Simulation summary

1. Mg2Pt5Ge (Pbam), (201) surface: RPBE E_ads(H) from RPBE -0.54 eV
2. Cu4SiP8 (I41/a), face: (1 0 0): r²SCAN+rVV10 (100) surface energy (lowest-energy termination) 1.02 J/m^2
3. GaP: HSE06+D3 net spin moment 0.00 μB per atom
4. monoclinic LiTi4O8 (#8): r2SCAN (remark: the magnetic order is undecided) maximum local moment m_max 0.21 μB, saturation magnetic polarisation Js 0.08 T, energy of the lowest non-ferromagnetic order relative to the ferromagnetic state 8 meV per magnetic atom
5. rhombohedral Ra7Ca2Mn3V2O20 (#166): r²SCAN+U calculated E_gap 2.40 eV
6. rhombohedral Mg2TeSe (#160), substitutional Cu on the Mg site (CuMg): the study of a defect (r²SCAN+rVV10, along one configuration coordinate) defect luminescence FWHM at 300 K 0.28 eV, Huang–Rhys parameter S of the defect center 8.2
7. monoclinic Pb7NiTi8O24 (#6): B3LYP volume 14.1 Å³ per atom
8. orthorhombic ThRu2P2 (#62): HSE06 calculated E_gap 0.56 eV
9. Ag16ScGa7B8Se32 (I-4): HSE06 calculated band-gap energy (incl. SOC) 1.93 eV, ρ_calc 5.68 g/cm3, energy relative to competing phases 34 meV/atom
10. Ca3Ag5 (P-62m): r2SCAN net spin moment 0.00 μB per atom
11. rhombohedral Mg2InTaO6 (#146): DD-r²SCANH with spin-orbit coupling DD-r2SCANH minimum direct gap minus fundamental gap 0.15 eV
12. rhombohedral LiHfS2 (#160): r2SCAN volume 17.9 Å³ per atom
13. InAlSe2 (I4/mcm): r²SCAN+rVV10 bulk modulus K 38 GPa
14. Ti5VC3 (C2/m), (13-3) surface: r2SCAN γ_surf 2.12 J/m^2
15. Li3Pd3Tl2 (R3m): r2SCAN ρ_calc 9.49 g/cm3, energy relative to competing phases 8 meV/atom, E_coh 3.04 eV per atom, DOS at the Fermi level 0.34 per eV per atom
16. orthorhombic CeTmRu (#62): r2SCAN (remark: 4f moments left out) net spin moment 0.00 μB per atom